Computed values

Compound; Space group; Case; Functional; Remark; Result
unmodified TiN (100) surface; -; ordered monolayer of the sulfonic acid C12H26O3S (R-SO3H → RSO3* + ½ H2, R = dodecyl); BEEF-vdW on rev-vdW-DF2 geometries; "not checked against measurements; a small difference, which magnifies errors"; "ΔE per added molecule (3.20 → 3.74 molecules/nm², ΔE < 0 favorable) 0.0 eV; ΔE per added molecule (3.74 → 4.48 molecules/nm², ΔE < 0 favorable) -4.1 eV"
gas-phase reaction BCl3(NHMe2) → BCl3 + HNMe2; -; -; a collision-limit estimate on ωB97M(2)//PBE0-D3(BJ); not checked against measurements; "log10 k∞ (s⁻¹), upper bound, 200 °C 3.7; log10 k∞ (s⁻¹), upper bound, 300 °C 6.3; log10 k∞ (s⁻¹), upper bound, 400 °C 8.2"
the aqueous oxidation of the Si-Si bond of Si(SiH3)2(OH)-SiH3 (a cluster model of silicon) by H2O2 with F⁻; -; 3 further explicit waters, etchant at 1 mol/L, its parts already together, an alternative to the lowest path found, multistep oxidation; r2SCAN-D4/SMD//B3LYP-D4; this method missed its lab check; Gibbs free energy barrier at 25 °C (largest rise from the reactants or any preceding minimum) 54.8 kJ/mol
Mo2N(001) slab (β phase, Mo/N termination) with (CH3)2NNH2 adsorbed; -; -; detailed balance with unit sticking on r2SCAN+rVV10//rev-vdW-DF2; the same calculation in rev-vdW-DF2 missed its lab check on binding energies; "log10 of the rate constant for desorption in s⁻¹ at 200 °C -2.6; log10 of the rate constant for desorption in s⁻¹ at 300 °C 0.9; log10 of the rate constant for desorption in s⁻¹ at 400 °C 3.4"
polar orthorhombic (Pca21) Hf0.5Zr0.5O2; -; stress-free, one quasi-random Hf16Zr16O64 cell, uniform polarization reversal with oxygen crossing the cation planes, through Pbcm; DFT-LDA; "the same calculation in r2SCAN+rVV10 missed its lab check; real films switch at far lower fields"; "homogeneous-switching coercive field from the path's steepest slope, forward 16.1 MV/cm; intrinsic coercive field from the maximum slope of the switching path, backward 16.1 MV/cm"
EtNH2 adsorbed on bare RuAl(110); -; 1.00 intact molecules per nm²; r2SCAN+rVV10; -; "minimum N-Ru distance between adsorbate N and surface Ru 2.23 angstrom; largest Δd(C-H) on adsorption 0.020 angstrom; largest Δd(C-N) on adsorption 0.018 angstrom"
aqueous conversion of [WO2(HPO4)(OH)(H2O)2]⁻ (distorted octahedral, singlet, ligand bound by 1 phosphoryl O, protonated at phosphoryl O) to [WO2(HPO4)(OH)(H2O)]⁻ (octahedral, singlet, ligand bound by 2 phosphoryl O, protonated at phosphoryl O); -; "balanced by liquid water; ligand, in any protonation state: phosphate"; LC-ωPBE-D3(BJ)/SMD//B3LYP-D4 with no outer waters; not checked against measurements; standard free energy change ΔG° at 25 °C -7.9 kJ/mol
otherwise Cl-covered Si(001)-2×1; -; band of the Si-Cl stretch of Cl bonded to Si (one mode per cell) at the reacting site after the step AsCl3(g) → AsCl2* + Cl* (at the two atoms of one dimer (bare Si and bare Si)), 2.4 nm² cell; DFT (PBEsol); the product may have lower forms; harmonic frequency 538 1/cm
bare amorphous InGaZnO4; -; "surface Zn atom (bonded to 4 O; 1.4 Å below the adsorbate-free surface's top heavy atom) beside reacted SiH2I2 (split into H2ISi (on O) and I (on Zn)), coverage 0.86 per nm²"; HSE06 ΔSCF on r2SCAN+rVV10 geometries; "its lab check passed, but had no case like this; one small patch, and a learned potential made the glass; other products may be lower"; Zn 2p3/2 relative binding energy (substrate line set to zero) 0.16 eV
aqueous cleavage of the Hf-O bond of Hf(OH)3-OTi(OH)3 (a cluster model of doped or mixed HfO2) by H3PO4; -; with 3 extra explicit water molecules and 1 M etchant, route where the new group first attaches to the metal; r2SCAN-D4/SMD//B3LYP-D4; "this method missed its lab check; the change with temperature is unreliable; the metal has fewer neighbors than in many solids, so may react far more easily than its film; the metal may hold too few waters; ωB97M-V's barriers on metals are below measured ones; forms with a further bridge, which can be much lower, were left out"; "log10 of the Eyring rate constant per bond (s⁻¹) at 80 °C and 1 M etchant 1.4; log10 of the Eyring rate constant per bond (s⁻¹) at 160 °C and 1 M etchant 3.3"
C54 TiSi2; Fddd; interstitial O, in the lowest form on its migration path; r2SCAN meta-GGA; "a rival form or path lies close; not checked against measurements"; "lowest eigenvalue of the elastic dipole tensor (positive for lattice expansion) 1.8 eV; median of the three elastic dipole tensor eigenvalues (positive when the crystal tends to expand) 8.8 eV; largest principal value of the elastic dipole tensor (positive for lattice expansion) 16.0 eV"
hexagonal InN; P63mc; I2 stacking fault on (0001); PBEsol on r2SCAN geometries; the same calculation in r2SCAN missed its lab check; planar fault energy 68.8 mJ/m²